Task: estimate the HSE result for NiAs-type nickel polonide.
Answer: theoretical band-gap energy 0.00 eV

Task: estimate the HSE result for Na3Ti2VO6 (P-1, No. 2).
Answer: theoretical band-gap energy 1.79 eV

Q: What does HSE give for MnFeBr4 (C2/m, No. 12)?
A: The theoretical band-gap energy is 3.19 eV.

Task: estimate the HSE result for Zn3(VO)2(PO4)4 (Fmm2, No. 42).
Answer: theoretical band-gap energy 3.10 eV

Task: estimate the r²SCAN result for Hf2CN (P4/mmm, No. 123).
Answer: theoretical band-gap energy 0.00 eV

Q: What does HSE give for MgCdS2 (P-4m2, No. 115)?
A: The theoretical band-gap energy is 3.15 eV.

Task: estimate the HSE result for Li2BaGeTe4 (I-42m).
Answer: theoretical band-gap energy 0.87 eV

Task: estimate the r²SCAN result for Ca4AuSn8 (Pmm2, No. 25).
Answer: theoretical band-gap energy 0.00 eV

Q: What does HSE give for LaBiIn2Se4 (P2/m, No. 10)?
A: The theoretical band-gap energy is 0.26 eV.

Q: What does r²SCAN give for Ca3Pd7P4 (C2/m)?
A: The theoretical band-gap energy is 0.00 eV.

Q: What does HSE give for Rb2TaSCl5 (I4mm)?
A: The theoretical band-gap energy is 3.29 eV.

Task: estimate the HSE result for Cs2CaZn2O4 (C2/m).
Answer: theoretical band-gap energy 3.79 eV

Task: estimate the HSE result for TlInSnBr6 (P312).
Answer: theoretical band-gap energy 2.51 eV

Q: What does r2SCAN+rVV10 give for HgTcO4Cl (C2/m, No. 12)?
A: The theoretical band-gap energy is 2.85 eV.

Q: What does r²SCAN give for CaFe2PN (Cmcm, No. 63)?
A: The theoretical band-gap energy is 0.00 eV.

Q: What does HSE give for TlCdCo2Cl8 (P-1, No. 2)?
A: The theoretical band-gap energy is 0.29 eV.

Task: estimate the HSE result for Sr2FeRhO6 (R-3, No. 148).
Answer: theoretical band-gap energy 0.14 eV

Task: estimate the HSE result for Bi2PdAuO6 (P21/c, No. 14).
Answer: theoretical band-gap energy 1.36 eV

Task: estimate the HSE result for Cs5S2F (C2/c, No. 15).
Answer: theoretical band-gap energy 3.27 eV

Task: estimate the r²SCAN result for WRhP2 (P63/mmc).
Answer: theoretical band-gap energy 0.00 eV

Task: estimate the r²SCAN result for KV10S16 (P2/c, No. 13).
Answer: theoretical band-gap energy 0.00 eV

Task: estimate the HSE result for RbGdCuS3 (Cmcm).
Answer: theoretical band-gap energy 0.52 eV

Q: What does HSE give for CsLaCo2Br8 (R-3, No. 148)?
A: The theoretical band-gap energy is 3.71 eV.

Q: What does HSE give for SrBi2O4 (I41)?
A: The theoretical band-gap energy is 3.50 eV.